Q: What does PBE0-D3(BJ)//ωB97X-D3(BJ) give for the gas-phase dissociative ionization e⁻ + SiH(NEt2) → Si(NEt2)⁺ + H + 2 e⁻ (remark: not checked against measurements)?
A: The 0 K thermochemical threshold energy is 9.18 eV.

Task: estimate the ωB97M-V//ωB97X-D3(BJ) result for the gas-phase dissociative electron attachment e⁻ + InCl(NEt2) → In(NEt2)⁻ + Cl (remark: not checked against measurements).
Answer: 0 K thermochemical threshold energy 2.41 eV

Q: What does B2GP-PLYP-D3(BJ)//ωB97X-D3(BJ) give for the electron-attachment-induced cleavage of vapor-phase H2CN into neutral HCN and the atomic hydrogen anion (parent molecule: methaniminyl radical) (remark: not checked against measurements)?
A: The 0 K thermochemical threshold energy is 0.50 eV.

Task: estimate the ωB97M-V//ωB97X-D3(BJ) result for the gas-phase EI fragmentation InF3(C2H4) + e⁻ → [InF2(C2H4)]⁺ + F + 2e⁻ (remark: not checked against measurements).
Answer: 0 K thermochemical threshold energy 12.39 eV

Q: What does PBE0-D3(BJ)//ωB97X-D3(BJ) give for the gas-phase dissociative electron attachment e⁻ + In(OAc)3 → In(OAc)2⁻ + OAc (remark: not checked against measurements)?
A: The 0 K thermochemical threshold energy is 1.35 eV.

Q: What does CCSD(T)//ωB97X-D3(BJ) give for the gas-phase dissociative ionization e⁻ + TeCl(NMe2) → Te(NMe2)⁺ + Cl + 2 e⁻ (remark: not checked against measurements)?
A: The 0 K thermochemical threshold energy is 10.08 eV.

Task: estimate the ωB97M-V//ωB97X-D3(BJ) result for the gas-phase dissociative ionization e⁻ + ZnH(OMe) → Zn(OMe) + H⁺ + 2 e⁻ (remark: not checked against measurements).
Answer: 0 K thermochemical threshold energy 16.93 eV

Task: estimate the B2GP-PLYP-D3(BJ)//ωB97X-D3(BJ) result for the gas-phase dissociative ionization e⁻ + InMe(nPr) → InMe + nPr⁺ (rearranged) + 2 e⁻ (remark: not checked against measurements).
Answer: 0 K thermochemical threshold energy 8.05 eV

Q: What does B2GP-PLYP-D3(BJ)//ωB97X-D3(BJ) give for the gas-phase EI fragmentation B(SiCl3)Cl2 + e⁻ → [B(SiCl3)Cl]⁺ + Cl + 2e⁻ (remark: not checked against measurements)?
A: The 0 K thermochemical threshold energy is 12.25 eV.

Q: What does ωB97M-V//ωB97X-D3(BJ) give for the gas-phase EI fragmentation pathway WCl(OH) + e⁻ → W(OH) + Cl⁺ + 2e⁻ (remark: not checked against measurements; a ground state's spin is unsure)?
A: The 0 K thermochemical threshold energy is 17.90 eV.

Task: estimate the ωB97M-V//ωB97X-D3(BJ) result for the gas-phase dissociative ionization e⁻ + Ni(CO)2(PMe3) → Ni(CO)2⁺ + PMe3 + 2 e⁻ (remark: not checked against measurements; far from the other functionals; the double hybrid and the other functionals disagree).
Answer: 0 K thermochemical threshold energy 8.69 eV

Q: What does ωB97M-V//ωB97X-D3(BJ) give for the electron-induced dipolar dissociation of gaseous CoF(OH) into CoF⁺ and OH⁻ (remark: not checked against measurements)?
A: The 0 K thermochemical threshold energy is 11.22 eV.

Task: estimate the r²SCAN-D4//ωB97X-D3(BJ) result for the gas-phase dissociative ionization e⁻ + AlMe(NH2) → AlMe⁺ + NH2 + 2 e⁻ (remark: not checked against measurements).
Answer: 0 K thermochemical threshold energy 10.70 eV

Task: estimate the CCSD(T)//ωB97X-D3(BJ) result for the gas-phase ion-pair formation e⁻ + MoCp(OH) → MoCp⁺ + OH⁻ + e⁻ (remark: not checked against measurements; some of this molecule's thresholds have a large triples correction).
Answer: 0 K thermochemical threshold energy 9.47 eV

Task: estimate the B2GP-PLYP-D3(BJ)//ωB97X-D3(BJ) result for the gas-phase dissociative electron attachment e⁻ + La(iPr-fmd)2 → La(iPr-fmd)⁻ + iPr-fmd (iPr-fmd: N,N'-diisopropylformamidinato) (remark: not checked against measurements; spin-contaminated).
Answer: 0 K thermochemical threshold energy 4.79 eV

Q: What does B2GP-PLYP-D3(BJ)//ωB97X-D3(BJ) give for the gas-phase dissociative ionization e⁻ + SiH3(dmp) → SiH2(dmp) + H⁺ + 2 e⁻ (dmp: 3-dimethylaminopropyl) (remark: not checked against measurements)?
A: The 0 K thermochemical threshold energy is 17.33 eV.